r2SCAN+rVV10 predicts that a supported W_2 cluster on 1L SnS2 (1T polytype) (putative ground state, reactive adsorption included) (remark: it reacts with the surface, and a lower structure may well be missing) has a closest W···W contact within the cluster of 2.83 Å, a shortest interatomic distance to S in the surface of 2.11 Å, a total Bader charge of the cluster of 2.72 e, a net Hirshfeld spin moment of the cluster of 0.0 μ_B and an E_adh, frozen free-cluster reference (positive = bound) of 11.91 eV.